First-principles data

According to r2SCAN ΔSCF on r2SCAN+rVV10 geometries, an I atom (bonded to Si, and to Si of the surface) of intact adsorbed SiH2I2 on bare Si(100), with buckled dimers (p(2×2)) (coverage 0.85 per nm²) (remark: not checked against measurements; at best metastable, as a reacted form is lower) has a core-level I 3d5/2 binding-energy shift (relative to I bonded to Si in gaseous SiH2I2) of -0.60 eV, an initial-state part of the I 3d5/2 shift (relative to I bonded to Si in gaseous SiH2I2) of 1.56 eV and a final-state (screening) part of the I 3d5/2 shift (relative to I bonded to Si in gaseous SiH2I2) of -2.16 eV.